crystal & symmetry & method & remark & maximum zone-center phonon frequency (no LO-TO splitting) [cm-1] \\
\hline
SnGe$_3$C$_2$ & P3m1, trigonal & DFT-r2SCAN & without LO-TO splitting & 658 \\